First-principles data

diamond cubic elemental silicon, Nb_i, charge 0, spin 1/2, about C3v symmetry, nucleus: Si with 4 Si at 2.33 to 2.35 Å, 4.53 Å from the atom with the most spin, mean of 3 alike; PBEsol on HSE06 geometries (remark: sensitive to the k-mesh; the isotropic part lacks core polarization); isotropic HFCC of ²⁹Si -15.4 MHz; anisotropic part b of the silicon-29 hyperfine interaction (where A∥ = a + 2b) -0.38 MHz